* Ni$_2$Ga$_2$Al (P-3m1), (0001) biaxial strain, ε = -1%: SOGGA mean atomic volume 13.1 A^3/atom
* Li$_6$OTe$_2$ (P-3m1): DFT-r2SCAN effective mass of electrons 0.65 mₑ
* RbTlPdF$_3$Br (Pm), (001) biaxial strain, ε = +2%: vdW-DF elastic strain energy 2.264 meV atom⁻¹, half-trace of the in-plane stress tensor (compression negative) 0.701 GPa
* In$_4$GaAsBi$_4$ (Imm2): PET-OMat-S (machine-learned potential) (remark: without LO-TO splitting) highest phonon wavenumber at q = 0 (without LO–TO splitting) 173 cm⁻¹
* Na$_2$Ge$_2$O$_5$ (C2/m): HSE06+BSE refractive index at 589 nm including excitonic effects 1.841
* RbKNa$_2$MgZn$_3$P$_4$ (Cm): DFT-PBEsol incompressibility 29 GPa
* Cd$_3$Zn$_3$S$_2$Se$_4$ (P3m1): DFT-PBEsol (remark: without LO-TO splitting) highest phonon wavenumber at q = 0 (without LO–TO splitting) 300 cm⁻¹
* Cu2InGaO4 (P2/m): mBJ effective mass of electrons 0.58 mₑ
* ZrTiS$_4$ (P2/m): HSE06+D3(BJ) (remark: without LO-TO splitting) highest phonon wavenumber at q = 0 (without LO–TO splitting) 377 cm⁻¹
* AsPO$_4$ (Cmcm): DFT-PBEsol calculated lowest direct bandgap 4.177 eV
* ScTaO$_4$ (I4$_1$md): HLE17 (remark: doubtful) effective mass of electrons 1.20 mₑ
* MgZn$_3$S$_2$Se$_2$ (R-3m): MACE-MPA-0 (machine-learned potential) formation energy from the elements -0.68 eV/atom